Computed values

Q: What does HSE06 on r²SCAN geometries give for a Ga atom (bonded to 5 O; 3.85 Å from the defect) at interstitial H (charge +1; as a hydroxyl; nearest metals Ga at 2.3 Å, Ga at 2.4 Å, Ga at 2.7 Å, Ga at 2.9 Å and Ga at 3.1 Å) in amorphous Ga-Zn oxide (Ga:Zn = 5:1) (remark: such values missed their lab check; a learned potential made the glass)?
A: The quadrupole coupling C_Q of ⁷¹Ga is 21.0 MHz.

Task: estimate the RPBE on rescaled r²SCAN geometries result for a suspended 1.52 nm diameter [111]-oriented nanowire of iridium (Ir) (space group Fm3̄m) (85 atoms per period).
Answer: density of states at the Fermi level 1.21 states/(eV atom)

Q: What does DFT-r2SCAN give for an In atom (with a share of the trapped electrons; neighbours O at 2.11, 2.15, 2.15 and 2.21 Å; nearest metal In at 2.86 Å; 3.98 Å from the defect) at interstitial H (charge -1; as a hydroxyl; nearest metals In at 2.5 Å, In at 2.6 Å, In at 2.8 Å, In at 3.0 Å and In at 3.3 Å) in indium gallium oxide (amorphous, 3 In per 1 Ga) (remark: not checked against measurements; a learned potential made the glass; it may ionize in a larger cell; metals trap two of the electrons, and in HSE06 such forms are almost never as stable as charge +1; without the cell's charged background, about 0.2 eV higher per unit of positive charge; with the core hole its sign may differ)?
A: The initial-state In 1s binding-energy shift (relative to its element's mean in the defect-free film) is 0.28 eV and the initial-state In 1s binding-energy shift (relative to the same atom without the defect) is 0.20 eV.

Task: estimate the PBEsol on HSE06 geometries result for the (Sc_Ga + v_N) complex in gallium nitride (GaN) (charge +2, spin 1/2, about Cs symmetry, nucleus: Ga with 4 N at 1.92 to 1.98 Å, 6.35 Å from the atom with the most spin, mean of 2 alike) (remark: rough, as it's sensitive to the k-mesh; the isotropic part lacks core polarization).
Answer: isotropic ⁶⁹Ga hyperfine coupling a 26.0 MHz and axial ⁶⁹Ga hyperfine coupling b (A∥ = a + 2b) 1.46 MHz

Q: What does HSE06 on r²SCAN geometries give for a Ga atom (bonded to 4 O; 3.09 Å from the defect) at an O vacancy (charge +2; the missing O was bonded to 2 Ga and 1 Zn; nearest metals Ga at 2.0 Å, Ga at 2.3 Å, Zn at 2.5 Å, Ga at 3.1 Å and Ga at 3.4 Å) in gallium zinc oxide (amorphous, 2 Ga per 1 Zn) (remark: such values missed their lab check; a learned potential made the glass; includes a lasting rearrangement of the glass; the sign means little, as η is near 1)?
A: The quadrupole coupling C_Q of ⁷¹Ga is -9.3 MHz.

Task: estimate the r²SCAN+rVV10 result for a Si atom (bonded to 3 C and N) of intact adsorbed SiMe3(NMe2) on pristine Si₀.₅Ge₀.₅(100) with buckled dimers in a p(2×2) arrangement (surface coverage 0.82 nm⁻²) (remark: one random arrangement of the alloy).
Answer: shortest bond length Si-C 1.86 Å, longest bond length Si-C 1.87 Å, bond length Si-N 1.86 Å and height above the adsorbate-free surface's top heavy atom 2.4 Å

Q: What does ωB97M-V//r²SCAN+rVV10 give for the reaction Zr* + 4 F* + 2 CO(g) → Zr vacancy + ZrF4(CO)2(g) at a top Zr atom (originally bonded to 6 F) on non-crystalline ZrF₄ (in-plane supercell area: 1.39 nm2) (remark: not checked against measurements; one site of one small amorphous model)?
A: The overall reaction energy per atom removed is 2.43 eV.

Q: What does DFT-r2SCAN give for a Ga atom (bonded to 4 O; 4.00 Å from the defect) at an O vacancy holding two H (charge 0; as two H on metals; the missing O was bonded to 2 In and 2 Zn; nearest metals Zn at 1.8 Å, In at 2.2 Å, In at 2.4 Å, Zn at 2.6 Å and Ga at 3.3 Å) in a-InGaZnO (In:Ga:Zn = 1:1:2) (remark: not checked against measurements; a learned potential made the glass; with the core hole its sign may differ)?
A: The initial-state Ga 1s binding-energy shift (relative to its element's mean in the defect-free film) is -0.03 eV and the initial-state Ga 1s binding-energy shift (relative to the same atom without the defect) is 0.16 eV.

Task: estimate the HISS result for a Si dangling bond (backed by one Ge, one O and one Si) with added SH near the interface of HfO2/SiO2 on Si0.5Ge0.5(001) strained to Si (0.6 Å into the Si₀.₅Ge₀.₅ from interface 1, its upper (001) face against SiO₂) (remark: one site in one model; the site was built around H, so may be tight; a lower structure may be missing; not checked against measurements).
Answer: binding energy (positive if bound) relative to a free SH radical (charge 0 before and after) 2.82 eV, binding energy (positive if bound) relative to a free SH radical (Fermi level at the VBM of Si0.5Ge0.5) 2.77 eV, binding energy (positive if bound) relative to a free SH radical (Fermi level at mid-gap of Si0.5Ge0.5) 2.82 eV and binding energy (positive if bound) relative to a free SH radical (Fermi level at the CBM of Si0.5Ge0.5) 2.82 eV

Task: estimate the r²SCAN+rVV10 result for the ligand transfer F* + BCl3 → Cl* + BFCl2, which hands Cl to a top Zr atom (originally bonded to 5 F and 3 O; already with 1 Cl in place of as many F) on fluorinated m-ZrO₂(1̄11) with 18.0 F/nm² (in-plane supercell area: 1.33 nm2) (remark: the starting surface has a lower form; the surface is metastable, as it has a lower form).
Answer: Cl-Zr distance at the transition state (a bond that the reaction forms) 2.59 Å, B-F distance at the transition state (a bond that the reaction forms) 1.46 Å, B-Cl distance at the transition state (a bond that the reaction breaks) 2.04 Å and lower bound on the transition state's imaginary frequency 52 cm-1

Q: What does DD-PBE0 on HSE06 geometries give for the (Sr_Hf + W_Hf) complex in ordered Hf₀.₅Zr₀.₅O₂ (space group Pc) (polar orthorhombic phase, Hf and Zr in alternate (001) planes, charge +1, spin 1/2, about C1 symmetry, nucleus: W with 7 O at 1.77 to 2.30 Å, part of the defect, 3.77 Å from the atom with the most spin) (remark: transition-metal guests' couplings missed their lab check; this charge is never the stable one; the isotropic part lacks core polarization)?
A: The axial ¹⁸³W hyperfine coupling b (A∥ = a + 2b) is 0.03 MHz.

Task: estimate the DFT-r2SCAN result for Nb impurity in tantalum hemicarbide (Ta₂C) (space group P3̄m1) (chemical-potential range limited by precipitation of the pure elements or by vacancies forming spontaneously, without other compounds as competing phases) (remark: this method missed its lab check).
Answer: equilibrium activation energy of diffusion by Ta vacancies, from its most stable site (Ta-rich) 8.58 eV and equilibrium activation energy of diffusion by Ta vacancies, from its most stable site (C-rich) 7.48 eV

Q: What does r²SCAN+rVV10 give for the reaction In(CH3)3(g) → In(CH3)2* + CH3* (dissociative adsorption) at two atoms of one trimer (bare As and bare As) on clean InAs(111)B-(2×2) surface (1.92 nm² simulation cell) (remark: not checked against measurements)?
A: The adsorption energy before reaction (negative if bound) is -0.68 eV and the reaction energy (from the separated reactants to the product, at the best site found) is -1.30 eV.

Task: estimate the r²SCAN + one-dimensional multiphonon theory with HSE06 coupling result for the (Sn_Hf + Hᵢ) complex in monoclinic hafnium oxide (space group P2₁/c) (net spin moment: 1 μB for charge 0, 0 μB for charge -1, metastable defect configuration for charge -1) (remark: one charge is never the lowest (negative U); such values missed their lab check badly, and real capture can be far faster).
Answer: direct multiphonon capture cross-section at 300 K (electron capture at charge 0) 1.3e-14 cm²

Q: What does rev-vdW-DF2 give for the reaction Ru(CH3)Cp(CO)2* → Ru(cyclo[CCHCHCHCH])(CH3)(CO)2* + H* on Ru(0001) precovered with 10.1 O per nm² (periodic surface cell of 1.59 square nanometres)?
A: The C-H distance in the transition state (breaking bond) is 1.73 Å, the magnitude of the transition state's imaginary frequency (rigid slab) is 815 cm-1, the net Bader charge on the adsorbate in the transition state is 0.04 e and the zero-point correction to the forward barrier is -0.20 eV.

Q: What does rev-vdW-DF2 give for PH₂/NiAl(100) (Al-terminated) (remark: this method missed its lab check)?
A: The formation energy (against PH3(g) and H2(g)) is -1.59 eV.

Task: estimate the r²SCAN+rVV10 result for In/Hf(0001) (single adatom) (remark: this method missed its lab check on metal adatoms; the slab's magnetism may be an artefact).
Answer: adsorption energy from the free atom (negative if bound) -3.311 eV

Q: What does harmonic transition-state theory on RPBE//rev-vdW-DF2 give for CH₃CH(CH₃)OH* → CH₃C(CH₃)OH* + H* on EtCp-precovered Mo(110) (2.3 EtCp/nm²) (periodic surface cell of 1.75 square nanometres) (remark: may be too fast, as any rise to the separated fragments isn't counted)?
A: The log10 of the reaction probability per collision from the gas (300 °C, if the layer doesn't block it) is -22.1.

Task: estimate the HISS result for missing O atom near the interface of amorphous HfO₂ with amorphous SiO₂, atomistic model 2 (5.3 Å into the amorphous SiO2 from interface 1, total charge 0, reaction: Si-Si + H2 → Si-H + H-Si) (remark: one path at one site in one model; not checked against measurements).
Answer: energy of the initial state relative to the neutral site alone and H2 in the gas 0.08 eV, energy of the transition state relative to the neutral site alone and H2 in the gas 2.06 eV and energy of the final state relative to the neutral site alone and H2 in the gas -1.20 eV

Q: What does ωB97M-V//ωB97X-D3(BJ) give for the product complex of the gas-phase ligand exchange VCl4 + Zn(C2H5)2 → V(C2H5)Cl3 + Zn(C2H5)Cl (doublet) (remark: not checked against measurements)?
A: The enthalpy at 298 K relative to the separated reactants is -111.4 kJ/mol.

Q: What does HSE06-D3(BJ)//r²SCAN+rVV10 give for the etch step *Ta + *OH + HF(g) + NH3(g) → *Ta-F + H2O(g) + NH3(g) (HF turning OH into H2O, with NH3 as the proton's relay) on amorphous Ta₂O₅ slab terminated with OH at an areal density of 4.7 nm⁻² (at a site with one Ta that starts bonded to O at 1.88, O at 1.89, O at 1.90, O at 1.91 and O at 2.05 Å, 1.27 nm² cell) (remark: not checked against measurements; a better way to the gas may need less; a higher saddle may lie on the way; one patch of a glass that a learned potential made; the saddle covers only a later part of the step; the surface is metastable, as it has a lower form)?
A: The overall barrier (largest rise from any state to a later one, desorption included) is 1.47 eV.

Q: What does DFT-HSE06 give for the (Au_Si + Feᵢ) complex in silicon (Si) (charge +1, spin 1, about Cs symmetry, nucleus: Si with 4 Si at 2.35 to 2.41 Å and 1 Fe at 2.66 Å, 2.66 Å from the atom with the most spin) (remark: may be spin-contaminated; the isotropic part lacks core polarization)?
A: The principal ²⁹Si hyperfine value (smallest in size) is -5.05 MHz, the principal ²⁹Si hyperfine value (middle in size) is -5.31 MHz and the principal ²⁹Si hyperfine value (largest in size) is -10.9 MHz.

Task: estimate the PBEsol on HSE06 geometries result for the (Ca_Al + Zr_Al) complex in alpha-alumina (charge -1, spin 1/2, about C3 symmetry, nucleus: Al with 6 O at 1.84 to 2.01 Å, 3.53 Å from the atom with the most spin, mean of 3 alike) (remark: the isotropic part lacks core polarization).
Answer: isotropic ²⁷Al hyperfine coupling a 2.75 MHz and axial ²⁷Al hyperfine coupling b (A∥ = a + 2b) 0.59 MHz

Q: What does DFT-PBEsol give for the band of the Si-O stretch of OH bonded to Si (mixed with the bend of OH bonded to Si; motion of the slab's own bonds; 5 modes per cell) at the reacting site before the step O-SiMe3* + ZrCl4 → O-ZrCl3* + SiMe3Cl (earlier: SiMe3(NMe2) binds at O-H and loses NMe2 as HNMe2) on hydroxylated α-cristobalite SiO₂(101) (single silanols, 4.9 OH/nm²) (slab model with a cell area of 1.6 nm²)?
A: The mean length of the stretching bonds is 1.640 Å.

Q: What does DFT-PBEsol give for the band of the rock of NH2 bonded to Si (mixed with the bend of NH bonded to two Si; the lower in wavenumber of 2 such; one mode per cell) at the reacting site before the step N-MoF5* + N2H4 → N-MoF4(NHNH2)* + HF (earlier: MoF6 binds at N-H and loses F as HF; one surface proton had also moved) on β-Si₃N₄(0001) functionalized with NH₂ at 6.0/nm² and NH at 6.0/nm² (slab model with a cell area of 1.5 nm²) (remark: not checked against measurements)?
A: The infrared intensity (per cell, field normal to the surface) is 1.0 km/mol.

Q: What does HSE06 + transition-state theory with r²SCAN prefactors give for H_i in low-density a-InGaZnO₄ (ρ = 5.53 g/cm³) (168-atom supercell, sample 6) (remark: a learned potential made the glass; the activation energy is too high, to judge by measurements)?
A: The log10 of the defect's diffusivity in cm²/s (at 100 °C, Fermi level at the conduction band minimum, with trapping at charge -1) is -19.3, the log10 of the defect's diffusivity in cm²/s (at 200 °C, Fermi level at the conduction band minimum, with trapping at charge -1) is -15.9, the log10 of the defect's diffusivity in cm²/s (at 300 °C, Fermi level at the conduction band minimum, with trapping at charge -1) is -13.6 and the log10 of the defect's diffusivity in cm²/s (at 400 °C, Fermi level at the conduction band minimum, with trapping at charge -1) is -12.0.

Task: estimate the transition-state theory on r²SCAN+rVV10 result for the reaction Si-O + HBr → Si-Br + H-O of one molecule with one Si-O bond in Si₃₆F₈O₆₈ model of FSG (SiOF) containing 7 atom % F (at one 1.59 Å bond picked as typical, with the attacked Si bonded to 1 F and 3 O, and the leaving O to 2 Si at an angle of 153° to the bond) (remark: not checked against measurements; the glass is a bond-switching model; the attacked bond doesn't fully break; no tunnelling or back reaction).
Answer: log10 of the prefactor in s⁻¹ (including the zero-point term, 25 °C) 11.0, log10 of the rate constant in s⁻¹ (once the molecule is beside the bond, 400 °C) -2.7, log10 of the rate per bond in s⁻¹ (in equilibrium with the gas at 1 bar, 400 °C) -8.2, log10 of the prefactor in s⁻¹ (including the zero-point term, 400 °C) 11.6, log10 of the rate constant in s⁻¹ (once the molecule is beside the bond, 900 °C) 3.6 and log10 of the rate per bond in s⁻¹ (in equilibrium with the gas at 1 bar, 900 °C) -2.4

Q: What does optB86b-vdW on r²SCAN geometries give for interstitial Cd in Mo2C (space group Pbcn) (remark: not checked against measurements)?
A: The solution energy (against bulk Cd) is 7.40 eV.

Task: estimate the PBEsol ΔSCF on r²SCAN geometries result for the (In_Cd + v_Cd) complex in cadmium telluride (CdTe) (charge -1, atom: In with 4 Te at 2.77 to 2.85 Å, part of the defect) (remark: such values missed their lab check, which had only other elements).
Answer: core-level In 3d binding-energy shift (relative to In on Cd's site at charge +1) -0.55 eV

Task: estimate the r²SCAN + Kubo-Greenwood on PBEsol geometries result for randomly placed S atoms on Al sites in Al (space group Fm-3m) (12.0 per 100 lattice sites, atoms at rest, averaged over directions) (remark: the lattice partly rebuilt itself on relaxing; a cell changed shape, which a film might not allow).
Answer: residual resistivity 54.1 μΩ cm and residual resistivity per defect concentration 4.5 μΩ cm per % of sites

Q: What does RPBE ΔSCF on r²SCAN+rVV10 geometries give for a surface Ti atom (bonded to 5 N, and to In of the adsorbate; 0.1 Å below the adsorbate-free surface's top heavy atom; one of 2 alike) beside the adsorbed product of the step InMe2* → InMe* + Me* (earlier: InMe3 dissociates at its bond to Me) on bare TiN (100) substrate (surface coverage 0.86 nm⁻²) (remark: its lab check passed, but had no case like this; the program warned about the relaxation's electronic state; its calibration, in a metal, may not carry over; the product may have lower forms)?
A: The core-level Ti 2p3/2 binding energy (from the Fermi level, calibrated to one measured line) is 454.70 eV.

Q: What does DFT-r2SCAN give for Ag at the Σ9 (221)[1-10] symmetric tilt grain boundary in fcc Rh (substituting on the most compressed Rh site, one solute atom per 0.87 nm²) (remark: this method missed its lab check)?
A: The segregation energy from a substitutional site in bulk Rh (negative if bound) is -0.06 eV.